DFT results

## free-standing Hf0.5Zr0.5O2 slab (parent phase: polar orthorhombic Pca21, orientation: (110), cation layers: 8), polar axis c, Hf and Zr in alternate planes, with 2 H2O taken up on each face per 37 Å² cell
r²SCAN+rVV10 results
remark: not checked against measurements; sensitive to the arrangement of H
average bond length of 3-fold coordinated O at the surface with the higher vacuum level: 2.09 Å
average Bader charge of 3-fold cation-coordinated oxygen at the higher-vacuum-level surface: -1.32 e
average bond length of 1-fold cation-coordinated OH at the termination with the higher vacuum level: 1.98 Å
avg. Bader charge of 1-fold cation-coordinated OH on the slab face with higher E_vac: -0.66 e
mean bond length of OH with 2 nearest-neighbour cations at the face of higher vacuum energy: 2.17 Å
average Bader charge of OH bridging 2 cations on the termination with the higher vacuum level: -0.69 e

## cubic-derived (Fm-3m) ZrO2 (111) film with 4 layers of metal ions and vacuum on both sides, bare, held to its symmetry
r²SCAN+rVV10 results
remark: not checked against measurements; keeps its phase only while its symmetry is held
avg. bond length of surface O (CN = 3): 2.22 Å
avg. Bader charge of surface O (CN = 3): -1.35 e
avg. bond length of surface O (CN = 4): 2.19 Å
avg. Bader charge of surface O (CN = 4): -1.35 e